DFT results

We ran SevenNet-0 (machine-learned potential) on TiMoPt4Ag2 (P-4m2, No. 115) and found that its shear modulus (Hill average) is 58.35 GPa, its Young's modulus (Hill average) is 160.5 GPa, its elastic constant C11 is 283.0 GPa, its elastic constant C12 is 207.8 GPa, its elastic constant C13 is 180.2 GPa and its elastic constant C33 is 245.5 GPa. We ran SevenNet-0 (machine-learned potential) on La2NiCu (Fm-3m) and found that its shear modulus (Hill average) is 9.37 GPa, its Young's modulus (Hill average) is 26.75 GPa, its energy relative to the P21/m structure is 54.39 meV/atom, its Poisson's ratio (Hill average) is 0.427, its longitudinal speed of sound in a polycrystal is 3.190 km/s and its transverse speed of sound in a polycrystal is 1.138 km/s. We ran MACE-MPA-0 (machine-learned potential) on FePdTi2 (P4/mmm, No. 123) and found that its shear modulus (Hill average) is 42.64 GPa, its Young's modulus (Hill average) is 117.4 GPa, its Poisson's ratio (Hill average) is 0.377, its longitudinal speed of sound in a polycrystal is 5.396 km/s, its transverse speed of sound in a polycrystal is 2.397 km/s and its elastic Debye temperature is 330.8 K. We ran PET-OMat-S (machine-learned potential) on Pt16ZrBi (C2/m, No. 12) and found that its shear modulus (Hill average) is 50.08 GPa, its Young's modulus (Hill average) is 139.3 GPa, its Poisson's ratio (Hill average) is 0.390, its longitudinal speed of sound in a polycrystal is 3.793 km/s, its transverse speed of sound in a polycrystal is 1.609 km/s and its elastic Debye temperature is 213.5 K. We ran MACE-MPA-0 (machine-learned potential) on IrRh2Fe3Co2 (Fmmm, No. 69) and found that its shear modulus (Hill average) is 81.65 GPa, its Young's modulus (Hill average) is 213.6 GPa, its Poisson's ratio (Hill average) is 0.308, its longitudinal speed of sound in a polycrystal is 5.172 km/s, its transverse speed of sound in a polycrystal is 2.726 km/s and its elastic Debye temperature is 386.8 K. When Ti3IrPdIn3 (P-6, No. 174) is calculated with SevenNet-l3i5 (machine-learned potential), the shear modulus (Hill average) is 23.48 GPa, the Young's modulus (Hill average) is 65.07 GPa, the elastic constant C11 is 136.7 GPa, the elastic constant C12 is 91.64 GPa, the elastic constant C13 is 75.08 GPa and the elastic constant C33 is 109.3 GPa. When Na2Li2RhO4 (C2/m, No. 12) is calculated with PET-OMat-S (machine-learned potential), the shear modulus (Hill average) is 48.71 GPa, the Young's modulus (Hill average) is 119.2 GPa, the Poisson's ratio (Hill average) is 0.223, the longitudinal speed of sound in a polycrystal is 6.106 km/s, the transverse speed of sound in a polycrystal is 3.646 km/s and the elastic Debye temperature is 533.5 K. We ran SevenNet-0 (machine-learned potential) on Mg2ZrTiN4 (P2/m, No. 10) and found that its shear modulus (Hill average) is 92.54 GPa, its Young's modulus (Hill average) is 240.7 GPa, its Poisson's ratio (Hill average) is 0.301, its longitudinal speed of sound in a polycrystal is 8.391 km/s, its transverse speed of sound in a polycrystal is 4.481 km/s and its elastic Debye temperature is 670.5 K. When Ba2Zr2N5 (P4/mmm, No. 123) is calculated with MACE-MPA-0 (machine-learned potential), the shear modulus (Hill average) is 32.20 GPa, the Young's modulus (Hill average) is 86.98 GPa, the elastic constant C11 is 142.8 GPa, the elastic constant C12 is 103.1 GPa, the elastic constant C13 is 62.94 GPa and the elastic constant C33 is 137.1 GPa. We ran PET-MAD-S 1.6 (machine-learned potential) on Ti3VC3N (R3m, No. 160) and found that its shear modulus (Hill average) is 167.9 GPa, its Young's modulus (Hill average) is 411.8 GPa, its Poisson's ratio (Hill average) is 0.226, its longitudinal speed of sound in a polycrystal is 9.534 km/s, its transverse speed of sound in a polycrystal is 5.671 km/s and its elastic Debye temperature is 875.9 K. We ran PET-OMat-S (machine-learned potential) on Hf4PbC2As (P-6m2) and found that its shear modulus (Hill average) is 84.99 GPa, its Young's modulus (Hill average) is 212.8 GPa, its elastic constant C11 is 243.3 GPa, its elastic constant C12 is 85.05 GPa, its elastic constant C13 is 95.19 GPa and its elastic constant C33 is 251.6 GPa. When Pd8AgAu (P2/m, No. 10) is calculated with PET-OMat-S (machine-learned potential), the shear modulus (Hill average) is 40.02 GPa, the Young's modulus (Hill average) is 110.2 GPa, the Poisson's ratio (Hill average) is 0.377, the longitudinal speed of sound in a polycrystal is 4.084 km/s, the transverse speed of sound in a polycrystal is 1.814 km/s and the elastic Debye temperature is 242.9 K.